Simulation summary

r²SCAN gives ZnGeTeO$_6$ (space group P312) a quadrupole coupling size (Ge) of 10.9 MHz, a highest NQR line (Ge) of 1.82 MHz, a field gradient Vzz (Te) of 4.63 ×10²¹ V/m², a field gradient's asymmetry (Te) of 0.00, a field gradient Vzz (O) of -12.1 ×10²¹ V/m² and a field gradient's asymmetry (O) of 0.60. r²SCAN gives Hf$_4$NbC$_5$ (space group I4/m) a quadrupole coupling size (Nb) of 22.5 MHz and a highest NQR line (Nb) of 3.75 MHz. r²SCAN predicts that YbMgNiH4 (space group P213) has a quadrupole coupling size (Ni) of 8.10 MHz and a highest NQR line (Ni) of 4.05 MHz. r2SCAN+U gives Na$_2$GaCrF$_8$ (space group Cmmm) a quadrupole coupling size (Ga) of 42.0 MHz, a highest NQR line (Ga) of 22.4 MHz, a field gradient Vzz (Cr) of -8.05 ×10²¹ V/m², a field gradient's asymmetry (Cr) of 0.33, a quadrupole coupling size (Cr) of 29.2 MHz and a highest NQR line (Cr) of 14.9 MHz. r²SCAN gives ScCu$_2$Si$_2$ (space group I4/mmm) a quadrupole coupling size (Cu) of 3.72 MHz, a highest NQR line (Cu) of 1.86 MHz, a field gradient Vzz (Si) of 0.28 ×10²¹ V/m² and a field gradient's asymmetry (Si) of 0.00. r²SCAN gives InZr$_2$(PO$_4$)$_3$ (space group R$\bar{3}$c) a quadrupole coupling size (Zr) of 9.72 MHz, a highest NQR line (Zr) of 2.92 MHz, a field gradient Vzz (P) of -0.46 ×10²¹ V/m² and a field gradient's asymmetry (P) of 1. r²SCAN predicts that Ti$_2$MnSi$_3$ (space group P6$_3$/mmc) has a quadrupole coupling size (Mn) of 13.1 MHz, a highest NQR line (Mn) of 3.89 MHz, a field gradient Vzz (Si) of -4.09 ×10²¹ V/m² and a field gradient's asymmetry (Si) of 0.10. r2SCAN+U predicts that TiTaO$_4$ (space group I4$_1$md) has a quadrupole coupling size (Ta) of 816 MHz and a highest NQR line (Ta) of 172 MHz. r²SCAN gives Pd5InBi2 (space group I4/mmm) a quadrupole coupling size (Bi) of 115 MHz and a highest NQR line (Bi) of 19.2 MHz. r2SCAN+rVV10 predicts that H$_2$BOF$_3$ (space group P2$_1$/c) has a quadrupole coupling size (O) of 9.06 MHz and a highest NQR line (O) of 2.67 MHz. r²SCAN predicts that NaSmS2 (space group R-3m) has a quadrupole coupling size (S) of 0.058 MHz and a highest NQR line (S) of 0.029 MHz. r²SCAN gives BaTi2P2O (space group P4/mmm) a quadrupole coupling size (O) of 0.171 MHz and a highest NQR line (O) of 0.050 MHz. r²SCAN predicts that Ca$_2$Zn$_7$Ga (space group P$\bar{4}$m2) has a quadrupole coupling size (Ga) of 11.9 MHz and a highest NQR line (Ga) of 5.96 MHz. r²SCAN predicts that LaAg$_3$Ga (space group Cm) has a quadrupole coupling size (Ga) of 10.6 MHz and a highest NQR line (Ga) of 5.33 MHz. r2SCAN+rVV10 predicts that K3CuS2 (space group R-3c) has a quadrupole coupling size (Cu) of 60.1 MHz, a highest NQR line (Cu) of 30.0 MHz, a field gradient Vzz (S) of 4.23 ×10²¹ V/m², a field gradient's asymmetry (S) of 0.00, a quadrupole coupling size (S) of 7.09 MHz and a highest NQR line (S) of 3.55 MHz. r²SCAN predicts that LaPd$_3$Al$_2$ (space group Cmcm) has a quadrupole coupling size (Al) of 3.15 MHz and a highest NQR line (Al) of 0.844 MHz. r2SCAN+rVV10 predicts that RbK2Tl3Br6 (space group C2/m) has a quadrupole coupling size (K) of 0.307 MHz and a highest NQR line (K) of 0.157 MHz. r2SCAN+rVV10 predicts that Rb$_2$LiRhCl$_6$ (space group P$\bar{3}$m1) has a quadrupole coupling size (Li) of 0.038 MHz, a highest NQR line (Li) of 0.019 MHz, a field gradient Vzz (Rh) of 0.60 ×10²¹ V/m², a field gradient's asymmetry (Rh) of 0.00, a field gradient Vzz (Cl) of 18.3 ×10²¹ V/m² and a field gradient's asymmetry (Cl) of 0.11. r2SCAN+U+rVV10 predicts that C$_{22}$H$_{34}$CoN$_2$O$_{20}$Zn (space group P$\bar{1}$) has a quadrupole coupling size (Zn) of 4.09 MHz, a highest NQR line (Zn) of 1.09 MHz, a field gradient Vzz (Co) of -10.4 ×10²¹ V/m², a field gradient's asymmetry (Co) of 0.67, a quadrupole coupling size (Co) of 106 MHz and a highest NQR line (Co) of 21.6 MHz. r²SCAN gives BaTiNb$_2$O$_8$ (space group C2/m) a quadrupole coupling size (Ti) of 20.3 MHz, a highest NQR line (Ti) of 4.35 MHz, a field gradient Vzz (Nb) of 3.66 ×10²¹ V/m², a field gradient's asymmetry (Nb) of 0.11, a quadrupole coupling size (Nb) of 28.3 MHz and a highest NQR line (Nb) of 4.72 MHz. r²SCAN gives La$_4$Rh$_7$Bi$_6$ (space group Im$\bar{3}$m) a quadrupole coupling size (Bi) of 285 MHz and a highest NQR line (Bi) of 47.6 MHz. r²SCAN predicts that TiNiRhAu (space group Pmmm) has a quadrupole coupling size (Ni) of 12.0 MHz, a highest NQR line (Ni) of 6.34 MHz, a field gradient Vzz (Rh) of -8.42 ×10²¹ V/m² and a field gradient's asymmetry (Rh) of 0.22. r2SCAN+rVV10 predicts that Mn2 Rb2 Se6 U1 (space group C2/m) has a quadrupole coupling size (Mn) of 3.23 MHz and a highest NQR line (Mn) of 0.871 MHz. r²SCAN gives Ba$_2$ZnAlF$_9$ (space group Pnma) a quadrupole coupling size (Al) of 1.11 MHz and a highest NQR line (Al) of 0.310 MHz. r²SCAN gives BaCu$_2$Zn (space group R3m) a quadrupole coupling size (Zn) of 25.6 MHz and a highest NQR line (Zn) of 7.68 MHz. r²SCAN predicts that NaLi$_2$AgS$_2$ (space group Ibam) has a quadrupole coupling size (Li) of 0.083 MHz, a highest NQR line (Li) of 0.042 MHz, a field gradient Vzz (Ag) of -21.9 ×10²¹ V/m², a field gradient's asymmetry (Ag) of 0.22, a field gradient Vzz (S) of 6.75 ×10²¹ V/m² and a field gradient's asymmetry (S) of 0.01. r²SCAN predicts that VMnNi2 (space group P4/mmm) has a quadrupole coupling size (Mn) of 6.56 MHz, a highest NQR line (Mn) of 1.97 MHz, a field gradient Vzz (Ni) of 1.60 ×10²¹ V/m², a field gradient's asymmetry (Ni) of 0.23, a quadrupole coupling size (Ni) of 6.28 MHz and a highest NQR line (Ni) of 3.17 MHz. r2SCAN+rVV10 predicts that rhombohedral Br$_8$Cs$_3$K$_4$Rb (space group No. 166) has a quadrupole coupling size (Rb) of 6.57 MHz and a highest NQR line (Rb) of 3.29 MHz. r²SCAN predicts that Cu$_5$ZnGa$_2$ (space group I4/mmm) has a quadrupole coupling size (Ga) of 6.24 MHz and a highest NQR line (Ga) of 3.12 MHz. r²SCAN predicts that Ca$_2$OsIO$_6$ (space group C2/m) has a quadrupole coupling size (I) of 2740 MHz and a highest NQR line (I) of 820 MHz. r²SCAN gives Ca$_2$Pt$_4$Ga$_3$Sb (space group P$\bar{4}$m2) a quadrupole coupling size (Sb) of 145 MHz and a highest NQR line (Sb) of 43.5 MHz. r²SCAN predicts that BaGeTeO6 (space group P-6c2) has a quadrupole coupling size (O) of 6.26 MHz and a highest NQR line (O) of 1.71 MHz.